First-principles data

N at an asymmetric GB (misorientation angle 70°, planes (10 -6 -4 1)/(8 -6 -2 -9)) in Ru (hcp), lowest-energy configuration from the search, coverage 3.97 nm⁻²; DFT-r2SCAN (remark: not checked against measurements; the solute changed the boundary's structure; a lower structure may exist); average segregation energy per solute atom, referenced to the solute's most stable site in bulk Ru (negative = bound) -2.00 eV